Crystal, Symmetry, Theory, Lowest zone-center optical phonon frequency (negative if imaginary) [cm-1]
akimotoite (MgSiO₃), "R-3, rhombohedral", DFT (r2SCAN), 289.4